Calculated properties

[r2SCAN] rock-salt TaC, migration of the Si_Ta–V_Ta pair (remark: The lowest form has the vacancy as far from the guest as the definition allows, so they may repel, and be kept together only by the definition): migration barrier (in all three dimensions) = 4.30 eV, top of the highest hop in which the guest moves = 1.22 eV
[RPA+ on r²SCAN's orbitals] InP, Hf migration by the interstitial mechanism, zinc-blende, charge +4: migration barrier (in all three dimensions) = 2.50 eV
[RPA+ on r²SCAN's orbitals] BN, P migration by the interstitial mechanism, zinc-blende, charge -1 (remark: The r2SCAN search in the smaller supercell gave a path whose top lies 0.3 eV above this path's highest saddle in that same cell; this method missed its lab check): migration barrier (in all three dimensions) = 5.74 eV
[HSE06 on a learned potential's paths] 3C-AlN, nitrogen vacancy migration, ion charge: -3, path: the easiest: migration barrier = 3.05 eV
[r2SCAN] zinc-blende ZnSe, diffusion of interstitial tantalum, 2+ charge state, unpaired electrons: 3 (remark: If the spin changes on the way, to 1 unpaired electrons, the barrier in r2SCAN could be as low as 1.30 eV): migration barrier (in all three dimensions) = 1.67 eV
[RPA+ on HSE06's orbitals] zinc-blende CdTe, migration of the Cl_Te–V_Te pair, 1+ charge state (remark: The lowest form's or the saddle's largest moves, in the smaller cell and then in HSE06, add up to over 0.8 Å, so HSE06's value is less sure; this method missed its lab check): migration barrier (in all three dimensions) = 1.57 eV
[HSE06] rhombohedral YOF, diffusion of interstitial antimony, 1- charge state (remark: In r2SCAN the search met a form with two or more host atoms on other elements' sites, 1.8 eV under the path's top): migration barrier (within the (0 0 1) plane) = 1.75 eV
[CCSD(T) embedded in RPA+] GeO2, O migration by the vacancy mechanism, rutile, charge +2 (remark: not checked against measurements): migration barrier (one hop, over the shortest distance, 2.42 Å) = 0.62 eV
[RPA+ on r²SCAN's orbitals] ZnS, Mg migration by the interstitial mechanism, zinc-blende, charge +2 (remark: this method missed its lab check): migration barrier (in all three dimensions) = 0.96 eV
[r2SCAN] bulk 2H-WSe2, diffusion of interstitial carbon, neutral charge state (remark: this method missed its lab check): migration barrier (within the (0 0 1) plane) = 1.81 eV
[r²SCAN on a learned potential's paths] SrCuSbOSe2 [P21/m, #11], copper vacancy migration, ion charge: 1, path: the easiest: migration barrier = 0.39 eV
[HSE06] hexagonal La2O3, diffusion of interstitial antimony, 5+ charge state: migration barrier (within the (0 0 1) plane) = 2.08 eV
[HSE06] 3C-SiC, diffusion of interstitial cobalt, neutral charge state, unpaired electrons: 1 (remark: this method missed its lab check): migration barrier (in all three dimensions) = 2.39 eV
[HSE06] orthorhombic Si2N2O, diffusion of interstitial manganese, 2+ charge state, unpaired electrons: 5: migration barrier (along [0 0 1]) = 0.68 eV
[HSE06] diamond-cubic C, diffusion of interstitial gold, 1+ charge state: migration barrier (in all three dimensions) = 5.05 eV
[RPA+ on HSE06's orbitals] zircon-type HfSiO4, diffusion of interstitial gold, 1- charge state (remark: this method missed its lab check): migration barrier (along [0 0 1]) = 0.42 eV
[RPA+ on r²SCAN's orbitals] corundum Al2O3, diffusion of interstitial carbon, 4+ charge state (remark: r2SCAN's barrier changed by +0.65 eV from the smaller supercell to the larger, so it may not be converged in the cell's size; this method missed its lab check): migration barrier (in all three dimensions) = 4.12 eV
[RPA+ on r²SCAN's orbitals] Ga2O3, Zr migration by the vacancy mechanism, β-phase, on Ga's site, paired with a vacancy of Ga, charge -2 (remark: r2SCAN's barrier changed by -0.36 eV from the smaller supercell to the larger, so it may not be converged in the cell's size; this method missed its lab check): migration barrier (along [0 1 0]) = 2.23 eV
[r²SCAN on a learned potential's paths] CaCu2O4 [I41/a, #88], oxygen vacancy migration, ion charge: -2, path: the easiest: migration barrier = 1.36 eV
[r²SCAN on a learned potential's paths] orthorhombic LaGaO3, oxygen vacancy migration, ion charge: -2, path: the easiest: migration barrier = 0.34 eV
[HSE06] ordered zinc-blende SiGe, diffusion of interstitial silver, 1+ charge state: migration barrier (in all three dimensions) = 0.45 eV
[r2SCAN] In2O3 [Ia-3], Ag migration by the interstitial mechanism, bixbyite, charge +1: migration barrier (in all three dimensions) = 1.25 eV
[HSE06] polar orthorhombic HfO2, migration of the Si_Hf–V_Hf pair, 4- charge state: migration barrier (along [1 0 0]) = 3.55 eV, top of the highest hop in which the guest moves = 2.71 eV
[r²SCAN on a learned potential's paths] half-Heusler ScPdSb [F-43m, #216], scandium vacancy migration, path: the easiest: migration barrier = 2.12 eV
[HSE06] GaN [P63mc], Mn migration by the interstitial mechanism, wurtzite, charge +2, unpaired electrons: 5: migration barrier (within the (0 0 1) plane) = 1.48 eV
[RPA+ on r²SCAN's orbitals] Y3Al5O12, Cu migration by the interstitial mechanism, garnet, charge +1 (remark: this method missed its lab check): migration barrier (in all three dimensions) = 0.47 eV
[r²SCAN+rVV10 on a learned potential's paths] BaTe2 [I4/mcm, #140], diffusion of interstitial barium, ion charge: 2, path: the easiest: migration barrier = 0.15 eV
[HSE06 on a learned potential's paths] Sn3O4 [P21/c, #14], oxygen vacancy migration, ion charge: -2, path: the easiest: migration barrier = 0.84 eV
[HSE06 on a learned potential's paths] Ba4Zr3TiO12 [I4mm], Ba migration by the interstitial mechanism, charge: 2, path: the easiest: migration barrier = 0.16 eV
[HSE06] ZnTe [F-43m], Li migration by the interstitial mechanism, zinc-blende, charge +1: migration barrier (in all three dimensions) = 0.34 eV
[RPA+ on HSE06's orbitals] diamond-cubic Ge, diffusion of interstitial silver, 1+ charge state (remark: The program warned of gap_may_close): migration barrier (in all three dimensions) = 0.29 eV
[HSE06] zinc-blende GaAs, diffusion of interstitial antimony, 1+ charge state: migration barrier (in all three dimensions) = 0.91 eV